Simulation summary

A7 elemental antimony, +2.4% uniaxial strain along [0001], other dimensions held
functional: SCAN
remark: doubtful: the k-mesh, or the interpolation on it, may be too coarse
average DOS within approximately ±0.2 eV of the Fermi level: 0.071 states/eV per atom

MnSnN2 (P3m1, trigonal), +1.5% biaxial strain in the (0001) plane
functional: r2SCAN+rVV10
average DOS within approximately ±0.2 eV of the Fermi level: 0.244 states/eV per atom
⟨v_F⟩: 4.409 10⁵ m/s
spin polarisation near the Fermi level: 66.98 %
largest single-site spin moment (m_max): 3.102 μ_B

ThIr2Si2 (P4/nmm, tetragonal), +3% biaxial strain in the (001) plane, other dimensions held
functional: rev-vdW-DF2
average DOS within approximately ±0.2 eV of the Fermi level: 0.523 states/eV per atom

TiSSe (P3m1, trigonal)
functional: PBE
average DOS within approximately ±0.2 eV of the Fermi level: 0.246 states/eV per atom
⟨v_F⟩: 3.693 10⁵ m/s

Nb2Ta3 (I4/mmm, tetragonal), on the lattice of Nb2W3
functional: optB88-vdW
average DOS within approximately ±0.2 eV of the Fermi level: 1.321 states/eV per atom

Cd3SiO (Pm-3m, cubic)
functional: r2SCAN
remark: doubtful
average DOS within approximately ±0.2 eV of the Fermi level: 0.329 states/eV per atom

Ba2ZrTaO6 (P4/mmm), +1% uniaxial strain along [100]
functional: RPBE
average DOS within approximately ±0.2 eV of the Fermi level: 0.201 states/eV per atom

indium metal (P6_3/mmc, hexagonal)
functional: PBE
average DOS within approximately ±0.2 eV of the Fermi level: 0.489 states/eV per atom
⟨v_F⟩: 11.11 10⁵ m/s

VWMoSi6 (Fmm2, orthorhombic), +4.5% shear strain between [100] and [010]
functional: PBE
average DOS within approximately ±0.2 eV of the Fermi level: 0.340 states/eV per atom
E_strained − E_unstrained: 16.95 meV/atom
tangential stress: 8.992 GPa

CoPt3Si4 (Pm), +1.5% biaxial strain in the (001) plane
functional: AM05
average DOS within approximately ±0.2 eV of the Fermi level: 0.278 states/eV per atom

In4NPSb2 (R3m)
functional: optB88-vdW
average DOS within approximately ±0.2 eV of the Fermi level: 0.214 states/eV per atom

HfTi4N5 (Immm, orthorhombic)
functional: PBEsol
average DOS within approximately ±0.2 eV of the Fermi level: 0.408 states/eV per atom

NiMo2 (Fm-3m, cubic)
functional: PBE
average DOS within approximately ±0.2 eV of the Fermi level: 1.262 states/eV per atom

Ta3Ti2C5 (I4/mmm, tetragonal)
functional: LDA
average DOS within approximately ±0.2 eV of the Fermi level: 0.316 states/eV per atom

LaIrGe (I41md)
functional: r2SCAN
average DOS within approximately ±0.2 eV of the Fermi level: 0.432 states/eV per atom

Pd6TlBBi (P-6)
functional: LDA
average DOS within approximately ±0.2 eV of the Fermi level: 0.365 states/eV per atom